DFT results

Formula; Space group; Case; expt.; Method; Remark; Result
1T-PdSe2; P-3m1; -; PdSe2 (distorted pyrite-type orthorhombic, Pbca): density 6.77 g/cm³; r2SCAN+rVV10; -; "cell parameter a 3.748 Å; unit-cell edge length c 4.902 Å; ρ_calc 7.363 g/cm³; mean distance to the closest neighbouring atom 2.523 Å; mean Pd–neighbor distance (6 nearest neighbors) 2.523 Å"
CuTaTi; No. 129; pressure: 3 GPa; -; DFT-HSE06; -; electronic density of states near the Fermi level (within about 0.2 eV) 0.715 states/eV per atom
Ti3Sn; Pm-3n; -; Ti3Sn (P63/mmc): density 6 g/cm³; DFT-PBEsol; -; "cell parameter a 5.177 Å; ρ_calc 6.279 g/cm³; mean distance to the closest neighbouring atom 2.665 Å"
CoSr3O6; No. 12; at the lattice parameters of Ba3CoO6; -; SevenNet-0 (machine-learned potential); -; lowest zone-center optical phonon frequency (negative if imaginary) 38.98 cm-1
MgB2GeN4; No. 121; ε = +2.4% along [100], all other strain components zero; -; GW (G0W0 from HSE06); -; calculated smallest valence-to-conduction band gap at the same k-point 4.753 eV
NbTiSi2As2; No. 99; -; -; DFT-HSE06; without LO-TO splitting; ω_max(Γ) 427 cm-1
CuPtLa2N; No. 123; -; -; DFT-r2SCAN; -; "ρ_calc 9.096 g/cm³; mean distance to the closest neighbouring atom 2.427 Å; cell parameter a 5.152 Å; unit-cell edge length c 3.785 Å; average of the 2 shortest interatomic distances from the Cu site 1.893 Å"
GaAl3W4Zr4; No. 38; -; -; HSE12+SOC; -; volume per atom 18.0 Å³ per atom
Ni5V; No. 12; uniaxial strain ∥ [001]: +1.5%; -; DFT-r2SCAN; -; calculated band-gap energy 0.00 eV
CdZn3S4; P-43m; -; -; DFT-PBEsol; -; E_form -0.77 eV atom⁻¹
Al2GaPtCa; No. 107; -; -; PET-OMat-S (machine-learned potential); without LO-TO splitting; ω_max(Γ) 306 cm-1
AgCu2Gd3O6; No. 12; -; -; MACE-MPA-0 (machine-learned potential); -; "polycrystalline transverse sound velocity 2.247 km s⁻¹; Debye characteristic temperature from elastic data 294.1 K"
NbW3; No. 223; -; -; DFT (LDA); doubtful; electronic density of states near the Fermi level (within about 0.2 eV) 0.667 states/eV per atom
Zr2CSn MAX phase; No. 194; -; -; MS1; doubtful: it includes the strain energy of another functional's geometry; E_form -0.87 eV atom⁻¹
La3P2Te; No. 71; -; -; DFT-PBEsol; doubtful: it relaxed to a cell whose proportions differ from the given one's by over 8%; electronic density of states near the Fermi level (within about 0.4 eV) 0.350 states/eV per atom
RuGa2; P4/mmm; -; -; DFT-r2SCAN; -; "ρ_calc 7.967 g/cm³; mean distance to the closest neighbouring atom 2.535 Å; cell parameter a 4.196 Å; unit-cell edge length c 2.847 Å; average of the 15 shortest interatomic distances from the Ga site 3.218 Å"